Relaxed structures from a DFT study of Rh on Ag's site at the 1/2⟨110⟩ edge dislocation in Ag (Fm-3m)

They can include metastable forms and reference structures, such as a clean host or a free molecule. Learned potentials proposed many of the starting structures, and made any amorphous part.

The defect in the dipole's cell (Ag743Rh), relaxed in PBEsol with the first 500 atoms held:
744
Lattice="44.7243 0 0 0.0742 28.0606 2.4825 0 0 9.93" pbc="T T T"
Ag 2.851 1.278 0.74
Ag 17.828 1.309 0.727
Ag 5.831 1.37 0.713
Ag 8.823 1.406 0.7
Ag 11.834 1.407 0.698
Ag 14.84 1.382 0.706
Ag 26.768 0.944 0.816
Ag 29.738 0.881 0.825
Ag 32.713 0.858 0.827
Ag 35.686 0.871 0.828
Ag 38.652 0.923 0.821
Ag 41.619 1.02 0.801
Ag 23.794 1.052 0.793
Ag 44.594 1.149 0.772
Ag 20.813 1.187 0.76
Ag 2.205 8.219 0.763
Ag 18.615 8.267 0.823
Ag 4.942 8.344 0.886
Ag 15.89 8.344 0.969
Ag 7.666 8.354 1.034
Ag 10.408 8.318 1.119
Ag 13.159 8.323 1.093
Ag 7.291 3.689 1.427
Ag 10.323 3.689 1.405
Ag 13.361 3.683 1.412
Ag 16.388 3.652 1.448
Ag 22.384 3.413 1.539
Ag 1.283 3.509 1.516
Ag 19.396 3.549 1.497
Ag 4.277 3.631 1.471
Ag 36.99 10.206 1.524
Ag 39.812 10.262 1.542
Ag 28.304 3.215 1.581
Ag 31.247 3.175 1.585
Ag 34.188 3.17 1.587
Ag 37.128 3.201 1.586
Ag 25.353 3.294 1.567
Ag 40.073 3.27 1.574
Ag 43.03 3.377 1.551
Ag 42.62 10.367 1.566
Ag 0.684 10.513 1.605
Ag 39.712 17.345 1.584
Ag 3.462 10.659 1.667
Ag 6.243 10.733 1.748
Ag 17.342 10.686 1.708
Ag 42.49 17.479 1.653
Ag 0.55 17.631 1.697
Ag 3.353 17.748 1.724
Ag 6.171 17.817 1.743
Ag 14.646 17.824 1.748
Ag 9.02 10.729 1.817
Ag 11.79 10.718 1.832
Ag 14.562 10.723 1.789
Ag 8.997 17.844 1.758
Ag 11.822 17.844 1.761
Ag 8.808 5.973 2.09
Ag 11.844 5.965 2.076
Ag 14.892 5.957 2.115
Ag 17.975 5.896 2.209
Ag 5.738 5.956 2.161
Ag 41.464 5.625 2.344
Ag 23.972 5.651 2.331
Ag 44.409 5.737 2.311
Ag 21.005 5.773 2.288
Ag 2.676 5.865 2.253
Ag 29.819 5.511 2.363
Ag 32.726 5.492 2.366
Ag 35.631 5.503 2.367
Ag 38.542 5.545 2.361
Ag 26.904 5.562 2.354
Ag 38.371 12.588 2.378
Ag 41.173 12.672 2.41
Ag 43.964 12.809 2.443
Ag 7.437 27.154 2.445
Ag 10.408 27.176 2.444
Ag 13.383 27.163 2.445
Ag 2.026 12.96 2.481
Ag 4.818 13.067 2.527
Ag 40.976 19.775 2.482
Ag 40.269 26.726 2.541
Ag 43.249 26.849 2.509
Ag 1.503 26.981 2.479
Ag 19.326 27.015 2.471
Ag 4.472 27.089 2.455
Ag 16.354 27.112 2.452
Ag 7.614 13.105 2.576
Ag 10.404 13.104 2.605
Ag 13.193 13.098 2.594
Ag 15.985 13.076 2.55
Ag 43.745 19.926 2.555
Ag 1.839 20.052 2.575
Ag 4.688 20.14 2.578
Ag 7.549 20.188 2.581
Ag 10.413 20.203 2.584
Ag 13.275 20.193 2.583
Ag 34.289 26.625 2.573
Ag 37.287 26.649 2.564
Ag 1.36 1.215 3.238
Ag 4.34 1.331 3.207
Ag 19.32 1.252 3.226
Ag 7.325 1.394 3.187
Ag 10.328 1.41 3.181
Ag 13.339 1.399 3.183
Ag 16.335 1.353 3.197
Ag 34.17 7.833 3.171
Ag 37.033 7.854 3.174
Ag 39.893 7.911 3.177
Ag 42.737 8.008 3.181
Ag 0.821 8.142 3.21
Ag 39.749 14.986 3.238
Ag 28.253 0.907 3.305
Ag 31.225 0.865 3.309
Ag 34.2 0.86 3.31
Ag 37.169 0.891 3.308
Ag 25.282 0.993 3.289
Ag 40.134 0.966 3.295
Ag 22.304 1.118 3.26
Ag 43.105 1.082 3.269
Ag 19.987 8.192 3.252
Ag 3.578 8.291 3.299
Ag 42.539 15.107 3.282
Ag 0.601 15.26 3.319
Ag 17.251 8.322 3.375
Ag 6.304 8.363 3.445
Ag 3.395 15.386 3.351
Ag 6.198 15.457 3.383
Ag 9.004 15.478 3.409
Ag 11.808 15.476 3.415
Ag 14.612 15.46 3.395
Ag 0.195 22.325 3.434
Ag 3.134 22.431 3.405
Ag 6.052 22.502 3.391
Ag 8.961 22.537 3.387
Ag 11.866 22.54 3.388
Ag 14.774 22.515 3.392
Ag 14.527 8.338 3.522
Ag 41.941 22.197 3.485
Ag 9.034 8.334 3.572
Ag 11.785 8.315 3.603
Ag 38.895 22.092 3.571
Ag 5.781 3.67 3.93
Ag 8.806 3.692 3.894
Ag 11.843 3.686 3.887
Ag 14.876 3.675 3.91
Ag 23.871 3.349 4.037
Ag 41.549 3.32 4.047
Ag 44.516 3.442 4.017
Ag 20.892 3.481 4.002
Ag 2.778 3.575 3.977
Ag 17.894 3.609 3.955
Ag 38.402 10.228 4.015
Ag 41.218 10.309 4.035
Ag 26.83 3.249 4.058
Ag 29.776 3.19 4.066
Ag 32.718 3.168 4.068
Ag 35.658 3.181 4.069
Ag 38.599 3.23 4.064
Ag 44.016 10.436 4.065
Ag 2.073 10.59 4.115
Ag 41.101 17.405 4.104
Ag 4.852 10.708 4.189
Ag 15.952 10.715 4.233
Ag 43.88 17.557 4.16
Ag 1.949 17.695 4.195
Ag 4.76 17.789 4.216
Ag 7.584 17.835 4.234
Ag 10.41 17.846 4.244
Ag 13.234 17.837 4.239
Ag 43.327 24.556 4.23
Ag 1.575 24.684 4.197
Ag 4.529 24.784 4.176
Ag 7.472 24.844 4.168
Ag 16.298 24.805 4.175
Ag 10.412 24.866 4.168
Ag 13.353 24.854 4.169
Ag 7.633 10.738 4.27
Ag 10.406 10.721 4.314
Ag 13.175 10.72 4.3
Ag 37.328 24.352 4.319
Ag 40.337 24.427 4.273
Ag 16.433 5.937 4.64
Ag 7.278 5.972 4.6
Ag 10.327 5.968 4.559
Ag 13.363 5.963 4.571
Ag 19.499 5.839 4.736
Ag 4.199 5.92 4.693
Ag 28.363 5.532 4.842
Ag 31.273 5.498 4.847
Ag 34.178 5.494 4.849
Ag 37.086 5.52 4.848
Ag 25.441 5.602 4.827
Ag 40.001 5.581 4.837
Ag 22.495 5.708 4.795
Ag 42.932 5.678 4.812
Ag 1.173 5.801 4.769
Ag 39.773 12.623 4.877
Ag 42.57 12.736 4.909
Ag 0.633 12.886 4.944
Ag 39.609 19.711 4.902
Ag 2.988 27.04 4.948
Ag 5.954 27.127 4.931
Ag 14.869 27.143 4.93
Ag 17.839 27.069 4.942
Ag 8.922 27.17 4.926
Ag 11.896 27.174 4.927
Ag 3.421 13.022 4.986
Ag 6.216 13.094 5.035
Ag 42.354 19.851 5.01
Ag 38.779 26.68 5.037
Ag 41.759 26.784 5.008
Ag 44.739 26.916 4.976
Ag 20.815 26.952 4.968
Ag 9.01 13.107 5.078
Ag 11.798 13.101 5.087
Ag 14.588 13.092 5.058
Ag 0.425 19.994 5.052
Ag 3.261 20.101 5.06
Ag 6.118 20.168 5.062
Ag 8.981 20.199 5.065
Ag 11.844 20.201 5.067
Ag 14.705 20.178 5.064
Ag 35.791 26.632 5.053
Ag 44.594 1.149 5.736
Ag 20.813 1.187 5.725
Ag 2.851 1.278 5.705
Ag 17.828 1.309 5.692
Ag 5.831 1.37 5.678
Ag 8.823 1.406 5.665
Ag 11.834 1.407 5.663
Ag 14.84 1.382 5.671
Ag 35.602 7.84 5.655
Ag 38.464 7.878 5.658
Ag 41.318 7.954 5.66
Ag 44.147 8.07 5.673
Ag 2.206 8.219 5.728
Ag 41.145 15.039 5.744
Ag 26.768 0.944 5.781
Ag 29.738 0.881 5.79
Ag 32.713 0.858 5.792
Ag 35.686 0.87 5.793
Ag 38.651 0.923 5.786
Ag 41.619 1.02 5.766
Ag 23.794 1.052 5.758
Ag 18.615 8.267 5.788
Ag 43.932 15.184 5.784
Ag 1.997 15.329 5.818
Ag 4.796 15.429 5.849
Ag 4.942 8.344 5.851
Ag 15.89 8.344 5.934
Ag 7.601 15.472 5.88
Ag 10.407 15.479 5.898
Ag 13.21 15.471 5.89
Ag 43.437 22.262 5.939
Ag 1.668 22.382 5.9
Ag 4.594 22.471 5.879
Ag 7.507 22.523 5.871
Ag 10.414 22.542 5.87
Ag 13.32 22.531 5.872
Ag 16.231 22.489 5.879
Ag 7.666 8.354 5.999
Ag 40.428 22.137 6.005
Ag 10.408 8.318 6.084
Ag 13.159 8.323 6.058
Ag 4.277 3.631 6.436
Ag 7.291 3.689 6.392
Ag 10.324 3.689 6.37
Ag 13.361 3.683 6.378
Ag 16.388 3.652 6.413
Ag 28.304 3.215 6.546
Ag 25.353 3.294 6.532
Ag 40.073 3.27 6.54
Ag 22.384 3.413 6.504
Ag 43.03 3.377 6.516
Ag 1.283 3.509 6.481
Ag 19.396 3.549 6.462
Ag 36.99 10.206 6.489
Ag 39.812 10.262 6.507
Ag 42.62 10.367 6.531
Ag 39.712 17.345 6.549
Ag 31.247 3.175 6.55
Ag 34.188 3.17 6.552
Ag 37.128 3.201 6.55
Ag 0.684 10.512 6.57
Ag 3.462 10.659 6.632
Ag 42.49 17.479 6.618
Ag 8.942 24.859 6.65
Ag 6.243 10.733 6.713
Ag 17.343 10.687 6.673
Ag 0.55 17.631 6.662
Ag 3.353 17.748 6.689
Ag 6.171 17.817 6.708
Ag 8.997 17.844 6.723
Ag 11.822 17.844 6.725
Ag 14.646 17.824 6.713
Ag 41.834 24.489 6.733
Ag 0.092 24.622 6.695
Ag 3.054 24.738 6.667
Ag 6.001 24.819 6.653
Ag 14.825 24.834 6.654
Ag 17.773 24.765 6.664
Ag 11.883 24.864 6.651
Ag 9.02 10.73 6.781
Ag 11.79 10.718 6.797
Ag 14.563 10.723 6.754
Ag 38.835 24.379 6.779
Ag 11.843 5.965 7.041
Ag 5.738 5.956 7.126
Ag 8.807 5.973 7.055
Ag 14.893 5.957 7.08
Ag 2.676 5.865 7.218
Ag 17.974 5.896 7.174
Ag 29.819 5.511 7.328
Ag 32.726 5.492 7.331
Ag 35.631 5.503 7.332
Ag 38.542 5.546 7.326
Ag 26.904 5.562 7.319
Ag 41.464 5.625 7.309
Ag 23.972 5.651 7.296
Ag 44.409 5.737 7.276
Ag 21.005 5.773 7.252
Ag 38.371 12.589 7.343
Ag 41.173 12.673 7.375
Ag 43.964 12.809 7.408
Ag 2.026 12.96 7.446
Ag 40.976 19.775 7.447
Ag 1.503 26.981 7.444
Ag 19.326 27.015 7.436
Ag 4.472 27.089 7.42
Ag 16.354 27.112 7.416
Ag 7.437 27.154 7.41
Ag 10.408 27.176 7.409
Ag 13.383 27.163 7.411
Ag 4.818 13.067 7.492
Ag 7.614 13.105 7.541
Ag 15.985 13.076 7.515
Ag 43.745 19.926 7.52
Ag 1.839 20.052 7.54
Ag 4.688 20.14 7.543
Ag 7.549 20.188 7.546
Ag 10.413 20.203 7.549
Ag 13.275 20.193 7.548
Ag 34.289 26.625 7.538
Ag 37.287 26.649 7.529
Ag 40.269 26.726 7.506
Ag 43.249 26.849 7.474
Ag 10.404 13.104 7.57
Ag 13.192 13.098 7.559
Ag 10.327 1.41 8.146
Ag 13.339 1.398 8.148
Ag 34.17 7.833 8.136
Ag 37.033 7.854 8.139
Ag 39.893 7.911 8.141
Ag 42.737 8.008 8.146
Ag 22.304 1.118 8.225
Ag 43.105 1.082 8.234
Ag 1.36 1.215 8.203
Ag 4.34 1.331 8.172
Ag 19.32 1.252 8.191
Ag 7.325 1.394 8.152
Ag 16.335 1.353 8.162
Ag 0.821 8.142 8.175
Ag 19.987 8.192 8.217
Ag 39.749 14.986 8.203
Ag 42.539 15.107 8.247
Ag 28.253 0.907 8.27
Ag 31.225 0.865 8.274
Ag 34.2 0.86 8.275
Ag 37.169 0.891 8.273
Ag 25.282 0.993 8.254
Ag 40.134 0.966 8.26
Ag 3.578 8.291 8.264
Ag 17.251 8.322 8.34
Ag 0.601 15.26 8.284
Ag 3.395 15.386 8.316
Ag 6.198 15.457 8.348
Ag 6.304 8.363 8.41
Ag 9.004 15.478 8.374
Ag 11.808 15.476 8.38
Ag 14.612 15.46 8.36
Ag 41.941 22.198 8.45
Ag 0.196 22.325 8.399
Ag 3.134 22.43 8.37
Ag 6.052 22.502 8.356
Ag 8.961 22.537 8.352
Ag 11.866 22.54 8.353
Ag 14.774 22.515 8.357
Ag 9.034 8.333 8.537
Ag 14.527 8.338 8.487
Ag 38.895 22.092 8.536
Ag 11.785 8.315 8.568
Ag 2.778 3.575 8.942
Ag 17.894 3.609 8.92
Ag 5.782 3.67 8.895
Ag 8.805 3.692 8.86
Ag 11.843 3.686 8.852
Ag 14.877 3.675 8.874
Ag 26.83 3.249 9.023
Ag 29.776 3.19 9.031
Ag 32.718 3.168 9.033
Ag 35.658 3.181 9.034
Ag 38.599 3.23 9.029
Ag 23.871 3.349 9.002
Ag 41.55 3.319 9.012
Ag 44.516 3.442 8.982
Ag 20.893 3.481 8.967
Ag 38.402 10.228 8.98
Ag 41.218 10.309 9
Ag 44.016 10.436 9.03
Ag 2.073 10.59 9.08
Ag 41.101 17.405 9.068
Ag 43.88 17.557 9.124
Ag 4.529 24.783 9.141
Ag 7.472 24.844 9.133
Ag 16.298 24.805 9.14
Ag 10.413 24.866 9.133
Ag 13.353 24.854 9.134
Ag 4.852 10.708 9.154
Ag 7.633 10.737 9.235
Ag 15.952 10.715 9.198
Ag 1.949 17.695 9.159
Ag 4.761 17.789 9.18
Ag 7.584 17.835 9.198
Ag 10.41 17.847 9.208
Ag 13.234 17.837 9.203
Ag 40.337 24.427 9.238
Ag 43.327 24.556 9.195
Ag 1.575 24.684 9.162
Ag 10.405 10.721 9.279
Ag 13.175 10.721 9.265
Ag 37.328 24.352 9.284
Ag 10.328 5.968 9.524
Ag 13.363 5.963 9.535
Ag 16.434 5.937 9.606
Ag 7.278 5.973 9.566
Ag 1.173 5.801 9.734
Ag 19.5 5.839 9.701
Ag 4.199 5.92 9.658
Ag 28.363 5.532 9.807
Ag 31.273 5.498 9.812
Ag 34.178 5.494 9.814
Ag 37.086 5.52 9.813
Ag 25.441 5.602 9.792
Ag 40.001 5.581 9.802
Ag 22.495 5.708 9.76
Ag 42.932 5.678 9.777
Ag 39.773 12.623 9.842
Ag 42.57 12.736 9.874
Ag 0.633 12.886 9.909
Ag 39.609 19.711 9.866
Ag 44.739 26.916 9.94
Ag 2.988 27.04 9.912
Ag 20.815 26.952 9.932
Ag 5.954 27.127 9.895
Ag 14.869 27.143 9.894
Ag 17.839 27.069 9.906
Ag 8.921 27.17 9.89
Ag 11.896 27.174 9.892
Ag 3.421 13.022 9.951
Ag 6.216 13.094 10
Ag 9.01 13.106 10.043
Ag 14.588 13.092 10.023
Ag 42.354 19.851 9.974
Ag 0.425 19.994 10.016
Ag 3.261 20.101 10.024
Ag 6.118 20.168 10.026
Ag 8.981 20.199 10.029
Ag 11.844 20.201 10.031
Ag 14.705 20.178 10.028
Ag 35.791 26.632 10.017
Ag 38.779 26.68 10.001
Ag 41.759 26.784 9.972
Ag 11.798 13.101 10.052
Ag 35.602 7.84 10.62
Ag 38.464 7.878 10.623
Ag 41.318 7.954 10.625
Ag 44.147 8.07 10.638
Ag 41.145 15.039 10.708
Ag 43.932 15.184 10.748
Ag 1.997 15.329 10.782
Ag 4.796 15.429 10.813
Ag 7.601 15.472 10.844
Ag 4.595 22.471 10.843
Ag 7.507 22.523 10.835
Ag 10.414 22.542 10.834
Ag 13.32 22.531 10.836
Ag 16.231 22.489 10.843
Ag 10.406 15.479 10.862
Ag 13.21 15.471 10.854
Ag 43.437 22.262 10.903
Ag 1.668 22.382 10.864
Ag 40.428 22.137 10.969
Ag 3.054 24.739 11.631
Ag 6.002 24.819 11.617
Ag 14.825 24.834 11.618
Ag 17.773 24.765 11.628
Ag 8.943 24.859 11.614
Ag 11.883 24.864 11.615
Ag 38.835 24.379 11.743
Ag 41.834 24.489 11.697
Ag 0.092 24.622 11.659
Ag 21.37 8.113 0.734
Ag 28.517 10.226 1.526
Ag 31.34 10.193 1.512
Ag 34.165 10.188 1.512
Ag 25.703 10.294 1.55
Ag 22.903 10.407 1.584
Ag 20.121 10.563 1.636
Ag 25.849 17.372 1.563
Ag 23.067 17.513 1.651
Ag 20.277 17.664 1.697
Ag 17.468 17.768 1.726
Ag 30.026 19.701 2.21
Ag 32.772 19.718 2.151
Ag 35.52 19.692 2.204
Ag 29.958 12.57 2.35
Ag 32.761 12.557 2.338
Ag 35.566 12.558 2.35
Ag 38.247 19.675 2.344
Ag 27.155 12.623 2.375
Ag 24.356 12.709 2.419
Ag 27.304 19.695 2.362
Ag 21.568 12.854 2.459
Ag 18.779 12.996 2.501
Ag 24.58 19.801 2.49
Ag 25.291 26.751 2.535
Ag 22.307 26.883 2.501
Ag 21.809 19.958 2.551
Ag 18.986 20.078 2.572
Ag 16.136 20.154 2.578
Ag 31.276 26.629 2.573
Ag 28.274 26.663 2.562
Ag 31.307 7.838 3.17
Ag 25.595 7.935 3.178
Ag 28.447 7.868 3.172
Ag 22.768 8.043 3.196
Ag 31.373 14.934 3.153
Ag 34.161 14.929 3.153
Ag 36.953 14.933 3.188
Ag 25.789 15.018 3.234
Ag 28.582 14.954 3.181
Ag 23.001 15.147 3.287
Ag 20.213 15.298 3.326
Ag 17.416 15.407 3.36
Ag 20.63 22.356 3.428
Ag 17.692 22.454 3.402
Ag 23.607 22.23 3.475
Ag 26.649 22.112 3.566
Ag 29.728 22.068 3.659
Ag 32.776 22.068 3.681
Ag 35.818 22.06 3.654
Ag 32.767 17.316 3.92
Ag 35.54 17.3 3.949
Ag 29.927 10.206 4
Ag 32.751 10.189 3.993
Ag 35.577 10.194 3.999
Ag 24.301 10.345 4.048
Ag 27.108 10.253 4.018
Ag 27.224 17.331 4.029
Ag 29.993 17.31 3.95
Ag 38.32 17.309 4.024
Ag 21.511 10.484 4.09
Ag 24.455 17.438 4.106
Ag 18.733 10.634 4.152
Ag 21.672 17.594 4.16
Ag 18.874 17.723 4.195
Ag 16.058 17.801 4.22
Ag 22.226 24.589 4.221
Ag 19.252 24.715 4.191
Ag 31.257 24.345 4.348
Ag 34.298 24.343 4.347
Ag 28.226 24.365 4.319
Ag 25.217 24.455 4.268
Ag 31.398 19.714 4.649
Ag 34.15 19.711 4.645
Ag 28.555 12.587 4.845
Ag 31.358 12.561 4.825
Ag 34.162 12.556 4.824
Ag 36.968 12.568 4.846
Ag 28.666 19.681 4.766
Ag 36.885 19.673 4.752
Ag 25.755 12.654 4.882
Ag 22.962 12.778 4.923
Ag 25.947 19.737 4.921
Ag 20.175 12.931 4.961
Ag 17.384 13.046 5.008
Ag 23.199 19.887 5.01
Ag 20.401 20.025 5.047
Ag 26.782 26.702 5.034
Ag 23.798 26.817 5
Ag 17.563 20.122 5.058
Ag 29.772 26.641 5.051
Ag 32.782 26.623 5.056
Ag 29.974 14.941 5.649
Ag 32.764 14.933 5.631
Ag 35.555 14.928 5.65
Ag 32.738 7.833 5.653
Ag 27.019 7.898 5.657
Ag 29.876 7.851 5.653
Ag 24.178 7.985 5.666
Ag 21.371 8.115 5.699
Ag 27.185 14.972 5.69
Ag 38.351 14.951 5.695
Ag 24.397 15.077 5.748
Ag 21.61 15.226 5.79
Ag 18.816 15.36 5.826
Ag 16.015 15.44 5.861
Ag 22.111 22.297 5.932
Ag 19.157 22.41 5.895
Ag 25.115 22.169 6
Ag 28.182 22.069 6.106
Ag 37.352 22.066 6.101
Ag 31.254 22.067 6.158
Ag 34.294 22.064 6.157
Ag 31.379 17.316 6.411
Ag 34.152 17.31 6.41
Ag 28.516 10.226 6.492
Ag 31.338 10.196 6.478
Ag 34.164 10.189 6.477
Ag 25.703 10.294 6.516
Ag 28.601 17.307 6.493
Ag 36.928 17.297 6.465
Ag 22.905 10.411 6.551
Ag 20.122 10.563 6.6
Ag 25.842 17.369 6.573
Ag 23.064 17.518 6.619
Ag 20.275 17.665 6.663
Ag 17.468 17.768 6.691
Ag 23.717 24.524 6.727
Ag 20.735 24.656 6.687
Ag 29.737 24.346 6.819
Ag 32.777 24.344 6.833
Ag 35.816 24.342 6.819
Ag 26.719 24.397 6.777
Ag 32.774 19.718 7.115
Ag 30.03 19.701 7.175
Ag 35.52 19.691 7.171
Ag 27.155 12.622 7.347
Ag 29.953 12.581 7.318
Ag 32.759 12.558 7.303
Ag 35.564 12.559 7.315
Ag 27.306 19.661 7.34
Ag 38.247 19.675 7.309
Ag 24.362 12.72 7.388
Ag 21.57 12.855 7.424
Ag 18.781 12.997 7.466
Ag 24.576 19.812 7.451
Ag 21.806 19.961 7.519
Ag 18.986 20.079 7.537
Ag 16.136 20.155 7.544
Ag 31.275 26.628 7.537
Ag 28.275 26.662 7.527
Ag 25.291 26.752 7.502
Ag 22.305 26.885 7.466
Ag 31.307 7.838 8.135
Ag 25.596 7.936 8.143
Ag 28.446 7.87 8.138
Ag 31.366 14.938 8.12
Ag 34.157 14.93 8.117
Ag 22.769 8.044 8.16
Ag 36.952 14.933 8.154
Ag 25.799 15.04 8.21
Ag 28.571 14.976 8.16
Ag 23.005 15.149 8.253
Ag 20.216 15.299 8.29
Ag 17.417 15.407 8.326
Ag 23.603 22.232 8.443
Ag 20.627 22.358 8.393
Ag 17.691 22.454 8.368
Ag 26.649 22.098 8.532
Ag 29.732 22.063 8.627
Ag 32.774 22.067 8.644
Ag 35.817 22.06 8.62
Ag 29.98 17.312 8.919
Ag 32.761 17.316 8.885
Ag 35.539 17.3 8.913
Ag 29.927 10.208 8.965
Ag 32.752 10.189 8.957
Ag 35.578 10.194 8.964
Ag 24.301 10.347 9.013
Ag 27.108 10.258 8.985
Rh 27.224 17.331 8.992
Ag 38.32 17.309 8.989
Ag 21.511 10.483 9.055
Ag 18.733 10.634 9.116
Ag 24.468 17.434 9.067
Ag 21.678 17.594 9.124
Ag 18.874 17.723 9.161
Ag 16.058 17.801 9.185
Ag 25.22 24.448 9.233
Ag 22.224 24.591 9.188
Ag 19.251 24.716 9.157
Ag 31.258 24.348 9.312
Ag 34.297 24.342 9.312
Ag 28.225 24.359 9.282
Ag 31.393 19.715 9.613
Ag 34.146 19.708 9.611
Ag 28.656 19.659 9.725
Ag 36.884 19.672 9.716
Ag 28.556 12.594 9.812
Ag 31.36 12.561 9.788
Ag 34.163 12.555 9.788
Ag 36.969 12.568 9.81
Ag 25.756 12.664 9.848
Ag 22.961 12.777 9.886
Ag 20.174 12.93 9.926
Ag 25.954 19.705 9.87
Ag 17.383 13.045 9.972
Ag 23.207 19.885 9.974
Ag 20.405 20.024 10.013
Ag 17.564 20.122 10.023
Ag 29.771 26.64 10.016
Ag 32.783 26.625 10.021
Ag 26.782 26.699 9.998
Ag 23.8 26.814 9.965
Ag 32.739 7.832 10.617
Ag 27.019 7.899 10.622
Ag 29.877 7.85 10.618
Ag 24.178 7.985 10.631
Ag 29.981 14.937 10.616
Ag 32.767 14.932 10.594
Ag 35.555 14.927 10.614
Ag 27.187 15.002 10.644
Ag 38.351 14.95 10.66
Ag 24.392 15.072 10.714
Ag 21.608 15.225 10.754
Ag 16.015 15.44 10.826
Ag 18.817 15.36 10.79
Ag 22.111 22.294 10.896
Ag 19.158 22.409 10.86
Ag 25.123 22.149 10.958
Ag 28.203 22.074 11.064
Ag 31.257 22.067 11.124
Ag 34.292 22.063 11.121
Ag 37.353 22.066 11.066
Ag 28.606 17.318 11.411
Ag 31.381 17.314 11.375
Ag 34.153 17.309 11.374
Ag 36.929 17.296 11.43
Ag 26.72 24.393 11.739
Ag 23.722 24.517 11.688
Ag 20.736 24.655 11.653
Ag 32.777 24.345 11.798
Ag 35.815 24.341 11.783
Ag 29.74 24.352 11.785
